Cu₃Si (space group Pm-3m, no. 221), lattice fixed to that of Cu₃Ge by HSE06 (remark: doubtful: the k-mesh, or the interpolation on it, may be too coarse) -> DOS near EF (about ±0.2 eV) 0.241 states/eV per atom, ⟨vF⟩ 12.24 10⁵ m/s
Ca2STe (space group R-3m) by PBEsol -> calculated Eg (direct) 2.101 eV
Sr2NbO4 (space group I4/mmm) by MACE-MPA-0 (machine-learned potential) -> lowest zone-center optical phonon frequency (negative if imaginary) 62.22 cm⁻¹
Mn2FeSn3 (space group Cmmm) by r2SCAN (remark: doubtful) -> formation energy per atom -0.02 eV/atom